r2SCAN with HSE06 band edges predicts that As on Mg's site in rutile MgF2 (P42/mnm) (remark: the host's gap may be too narrow) has a (0/+) defect level above the top of the valence band of 6.08 eV, a (0/+) defect level below the bottom of the conduction band of 3.38 eV, a (-/0) defect level above the top of the valence band of 7.51 eV, a (-/0) defect level below the bottom of the conduction band of 1.95 eV, a (2-/-) defect level above the top of the valence band of 8.14 eV and a (2-/-) defect level below the bottom of the conduction band of 1.33 eV.
HSE06 gives Zr on Be's site in wurtzite BeO (P63mc) (remark: less sure for a partly filled d or f shell; the host's gap may be too narrow) a (+/2+) defect level above the top of the valence band of 5.00 eV, a (+/2+) defect level below the bottom of the conduction band of 4.57 eV, a (0/+) defect level above the top of the valence band of 6.32 eV, a (0/+) defect level below the bottom of the conduction band of 3.25 eV, a (4-/2-) defect level above the top of the valence band of 8.66 eV and a (4-/2-) defect level below the bottom of the conduction band of 0.91 eV.
DD-RSH-CAM + a hydrogenic model with r2SCAN's band mass predicts that a Mg interstitial (Mg_i) in corundum-type Ga2O3 (remark: a lower state may be missing; the host's gap may be too wide; this method missed its lab check) has a (+/2+) defect level above the top of the valence band of 5.83 eV, a (+/2+) defect level below the bottom of the conduction band of 0.07 eV, a (0/+) defect level above the top of the valence band of 5.89 eV and a (0/+) defect level below the bottom of the conduction band of 0.02 eV.
HSE06 predicts that a vacancy of O next to interstitial H in HfSiO4 (I41/amd) (in its lowest form at each charge) (remark: not checked against measurements) has a (3-/2-) defect level above the top of the valence band of 6.52 eV, a dε(-2/-3)/dP, referenced to the VBM of 19 meV/GPa and a pressure coefficient of EC − ε(-2/-3) of 6 meV/GPa.